Simulation summary

When SnHf5N8 in R-3m (-2% biaxial strain in the (0001) plane) is calculated with DFT-PBE, the volume is 13.1 Å³ per atom. When GeInPd2 in C222 (at 7.5 GPa) is calculated with DFT-r2SCAN, the volume is 16.4 Å³ per atom.